First-principles data

Al2GaAs2Sb (space group I-4m2, no. 119), under uniaxial strain of +1.5% in the [100] direction | PET-OMat-S (machine-learned potential) | V/N 26.0 Å^3/atom
Rh2MgCaO2 (space group Fmmm, no. 69) | HSE06 | V/N 14.3 Å^3/atom